Computed values

## monoclinic BiSb3STe5 (Cm, no. 8), neutral point defect V_Te (site 1 of 5), simulation box of 30 atoms
PBE+D3(BJ) results
mean outward shift of the defect site's first shell of neighbours: -0.236 Å
largest shift of a host atom: 0.416 Å

## GaAl5N6 (P3m1), neutral Al vacancy (site 1 of 5), 48-atom cell
DFT (PBEsol) results
mean outward shift of the defect site's first shell of neighbours: 0.221 Å
largest shift of a host atom: 0.229 Å

## monoclinic ordered GaP0.375As0.375Sb0.25 (Pm, no. 6), neutral point defect V_Ga (site 6 of 8), simulation box of 32 atoms
r2SCAN meta-GGA results
mean outward shift of the defect site's first shell of neighbours: -0.240 Å
largest shift of a host atom: 0.531 Å

## monoclinic W2As3 (C2/m, no. 12), neutral point defect V_W (6-fold site), simulation box of 30 atoms
DFT (PBEsol) results
mean outward shift of the defect site's first shell of neighbours: -0.056 Å
largest shift of a host atom: 0.137 Å

## rhombohedral In5Bi (R-3m, no. 166), neutral point defect V_In (10-fold site), simulation box of 24 atoms
DFT (PBE) results
mean outward shift of the defect site's first shell of neighbours: -0.045 Å
largest shift of a host atom: 0.211 Å

## trigonal Ti2NbCN2 (P3m1, no. 156), neutral point defect V_Ti (next to 6 N), simulation box of 24 atoms
r2SCAN meta-GGA results
mean outward shift of the defect site's first shell of neighbours: 0.093 Å
largest shift of a host atom: 0.094 Å

## triclinic MgZn2O3 (P1, no. 1), neutral point defect V_Zn (site 1 of 4), simulation box of 24 atoms
DFT (PBE) results
mean outward shift of the defect site's first shell of neighbours: 0.194 Å
largest shift of a host atom: 0.209 Å

## orthorhombic ordered NbW0.5Mo0.5Se4 (Pmm2, no. 25), neutral point defect V_Nb (site 2 of 2), simulation box of 24 atoms
r²SCAN+rVV10 results
mean outward shift of the defect site's first shell of neighbours: 0.032 Å
largest shift of a host atom: 0.083 Å